First-principles data

When Ba2TiRuO6 in P4/mmm, no. 123 is calculated with rVV10, the electronic DOS in a window of about ±0.2 eV centered on the Fermi energy is 0.375 states/eV per atom, the spin polarization P close to the Fermi level is 19.62 %, the Voigt–Reuss–Hill shear modulus is 94.86 GPa, the Young's modulus (Voigt–Reuss–Hill average) is 238.2 GPa, the elastic stiffness constant C11 is 266.9 GPa and the elastic stiffness constant C12 is 112.4 GPa.
When NbSbBr in P-6m2 (+1% biaxial strain in the (0001) plane) is calculated with rev-vdW-DF2, the electronic DOS in a window of about ±0.2 eV centered on the Fermi energy is 0.695 states/eV per atom, the ΔE vs. the undeformed cell is 1.631 meV per atom and the average in-plane stress (tensile positive) is 1.343 GPa.
We ran PBEsol on MnFe2CoNi2 in P2/m, no. 10 and found that its electronic DOS in a window of about ±0.2 eV centered on the Fermi energy is 0.753 states/eV per atom, its spin polarization P close to the Fermi level is -44.94 % and its maximum spin magnetic moment on a single atom is 3.103 Bohr magnetons.
We ran r²SCAN on B2 CoAl in Pm-3m, no. 221 and found that its electronic DOS in a window of about ±0.2 eV centered on the Fermi energy is 0.355 states/eV per atom, its ⟨vF⟩ is 3.293 10⁵ m/s, its Voigt–Reuss–Hill shear modulus is 134.0 GPa, its Young's modulus (Voigt–Reuss–Hill average) is 328.5 GPa, its elastic stiffness constant C11 is 332.7 GPa and its elastic stiffness constant C12 is 132.7 GPa. Experiment gives it a Young's modulus of 294 GPa (B2).
When Co2Pt2PdNi in C2/m (-0.5% biaxial strain in the (001) plane) is calculated with PBE, the electronic DOS in a window of about ±0.2 eV centered on the Fermi energy is 1.089 states/eV per atom, the spin polarization P close to the Fermi level is -59.52 %, the maximum spin magnetic moment on a single atom is 1.934 Bohr magnetons, the ΔE vs. the undeformed cell is 0.716 meV per atom and the average in-plane stress (tensile positive) is -1.677 GPa.
We ran PBEsol on BiFeO3 in R3m, no. 160 and found that its electronic DOS in a window of about ±0.2 eV centered on the Fermi energy is 0.549 states/eV per atom, its spin polarization P close to the Fermi level is -58.59 % and its maximum spin magnetic moment on a single atom is 2.836 Bohr magnetons. Experimentally, BiFeO3 (perovskite, R3c) has an ordered moment of 3.7 μB (for Fe, neutron diffraction).
When SrCaTa2O6 in I-42m, no. 121 is calculated with r²SCAN, the electronic DOS in a window of about ±0.2 eV centered on the Fermi energy is 0.267 states/eV per atom.
When W2MoCrN4 in Cm, no. 8 (+0.75% biaxial strain in the (100) plane) is calculated with PBE (remark: doubtful), the electronic DOS in a window of about ±0.2 eV centered on the Fermi energy is 0.507 states/eV per atom, the ΔE vs. the undeformed cell is 2.020 meV per atom and the average in-plane stress (tensile positive) is 4.705 GPa.
When CeCu2SiGe in I4mm, no. 107 (-0.8% biaxial strain in the (100) plane) is calculated with PBEsol (remark: doubtful), the electronic DOS in a window of about ±0.2 eV centered on the Fermi energy is 1.011 states/eV per atom.
When Ti2SiGe in C2/m, no. 12 (-1.2% biaxial strain in the (010) plane) is calculated with r2SCAN+rVV10, the electronic DOS in a window of about ±0.2 eV centered on the Fermi energy is 0.466 states/eV per atom.
We ran PBE on Fe6GaBi in P-6m2, no. 187 (no spin) and found that its electronic DOS in a window of about ±0.2 eV centered on the Fermi energy is 2.695 states/eV per atom and its ΔE relative to the FM-initialized calculation is 432.0 meV per Fe atom.
We ran r²SCAN on WNbSiGe in Pmm2, no. 25 and found that its electronic DOS in a window of about ±0.2 eV centered on the Fermi energy is 0.490 states/eV per atom.
When Ni6TlAlN2 in P4/mmm, no. 123 (+2.25% biaxial strain in the (001) plane, other dimensions held) is calculated with r²SCAN, the electronic DOS in a window of about ±0.2 eV centered on the Fermi energy is 0.515 states/eV per atom, the ΔE vs. the undeformed cell is 15.11 meV per atom and the average in-plane stress (tensile positive) is 9.048 GPa.
When NiHg4 in Im-3m, no. 229 (at 1.5 GPa) is calculated with r²SCAN, the electronic DOS in a window of about ±0.2 eV centered on the Fermi energy is 0.229 states/eV per atom.
When VNbO4 in I-4m2, no. 119 (+1% biaxial strain in the (001) plane) is calculated with PBEsol, the electronic DOS in a window of about ±0.2 eV centered on the Fermi energy is 0.633 states/eV per atom, the spin polarization P close to the Fermi level is 90.66 %, the maximum spin magnetic moment on a single atom is 1.634 Bohr magnetons, the ΔE vs. the undeformed cell is 2.295 meV per atom and the average in-plane stress (tensile positive) is 2.475 GPa.
When a sheet of VMoSeTe3 is calculated with LDA, the electronic DOS in a window of about ±0.2 eV centered on the Fermi energy is 0.835 states/eV per atom and the maximum spin magnetic moment on a single atom is 0.000 Bohr magnetons.
We ran r²SCAN on TiNbCSi in R3m and found that its electronic DOS in a window of about ±0.2 eV centered on the Fermi energy is 0.590 states/eV per atom and its ⟨vF⟩ is 4.151 10⁵ m/s.
We ran AM05 on rock-salt HfC in Fm-3m and found that its electronic DOS in a window of about ±0.2 eV centered on the Fermi energy is 0.143 states/eV per atom.
We ran vdW-DF-cx on Fe3Ni4Hg in Pmmm, no. 47 (+1.6% biaxial strain in the (001) plane) and found that its electronic DOS in a window of about ±0.2 eV centered on the Fermi energy is 0.805 states/eV per atom, its spin polarization P close to the Fermi level is -55.44 % and its maximum spin magnetic moment on a single atom is 2.832 Bohr magnetons.
When WNiAl3 in I4mm is calculated with rev-vdW-DF2, the electronic DOS in a window of about ±0.2 eV centered on the Fermi energy is 0.636 states/eV per atom.
We ran r²SCAN on L11 NiCu in R-3m (remark: doubtful) and found that its electronic DOS in a window of about ±0.2 eV centered on the Fermi energy is 0.755 states/eV per atom, its spin polarization P close to the Fermi level is -44.45 % and its maximum spin magnetic moment on a single atom is 0.304 Bohr magnetons.
When RuNiSnSi in Pmn2_1, no. 31 (+0.8% biaxial strain in the (100) plane) is calculated with LDA, the electronic DOS in a window of about ±0.2 eV centered on the Fermi energy is 0.454 states/eV per atom.
When Pb2ZrRuO6 in P4/mmm, no. 123 is calculated with PW91, the electronic DOS in a window of about ±0.2 eV centered on the Fermi energy is 0.358 states/eV per atom, the spin polarization P close to the Fermi level is -15.00 % and the maximum spin magnetic moment on a single atom is 1.028 Bohr magnetons.
When W2IrNi in Pmmm is calculated with RPBE, the electronic DOS in a window of about ±0.2 eV centered on the Fermi energy is 0.724 states/eV per atom and the ⟨vF⟩ is 3.789 10⁵ m/s.